First-principles data

We ran HSE06 on TiCuAl2 (#160) and found that its volume is 15.0 Å3/atom.
We ran TM on Ir3Ga2Al (#123) ((001) plane strained biaxially by +0.75%) (remark: doubtful: the average over energy may be far from the value at the Fermi level itself, and can even change the other way) and found that its density of states N(E) averaged over approximately EF ± 0.2 eV is 0.422 states/eV per atom.
When NbSn2 (#140) is calculated with GGA-PBEsol, the density of states N(E) averaged over approximately EF ± 0.2 eV is 0.624 states/eV per atom, the Drude plasma energy ħω_p averaged over directions is 4.829 eV, the ab-plane unscreened plasma frequency is 4.579 eV, the unscreened plasma frequency along c is 5.295 eV, the directionally averaged resistivity–mean free path product is 11.99 10⁻¹⁶ Ω m² and the basal-plane ρλ is 13.37 10⁻¹⁶ Ω m².
When CsI2 (#12) ((100) plane strained biaxially by +1%) is calculated with HSE06, the calculated direct band gap is 2.377 eV.